Computed values

crystal  space group  method  result
Zr2V2SSe7  P3m1  HSE06+D3(BJ)  net magnetic moment 0.17 μB per atom
MnCr2PbSe6  R3, no. 146  HSE  calculated band gap 0.00 eV